Simulation summary

With LAK, we obtain for O vacancy in amorphous HfO2 stack with TiN(001) electrodes and 5.2 extra O per nm² (amorphous HfO2 region, 5.6 Å away from the last atomic plane of the electrode at interface 2, bonded to 3×Hf, 8.6×10¹³ cm⁻²) (remark: one site in one model; the defect moves or rebonds away from this site; includes another atom's leaving its site) a defect charge state q at the Fermi level of the electrode of 2 e and a defect-to-electrode electron transfer (Bader charge analysis) of 0.64.